Task: estimate the PBEsol result for ZrPtNi2Si4 (space group Pm).
Answer: ΔHf -0.60 eV/atom

Task: estimate the PBEsol result for HfV3O8 (space group C2/m).
Answer: average V-site bond length (6 nearest neighbors) 1.926 Å